amorphous HfO2 with 6.7 F atoms/nm², surface Hf atom (bonded to 3 O and 3 F, and to O of the adsorbate; 2.7 Å below the adsorbate-free surface's top heavy atom) beside intact adsorbed MoO2Cl2, adsorbate coverage of 0.84 per nm²; r²SCAN+rVV10 (remark: one small patch, and a learned potential made the glass; the surface is metastable, as it has a lower form; at best metastable, as a reacted form is lower); shortest Hf–O bond length 1.96 Å; longest Hf–O bond length 2.04 Å; shortest Hf–F bond length 2.18 Å; longest Hf–F bond length 2.22 Å; bond length between surface Hf and adsorbate O 2.28 Å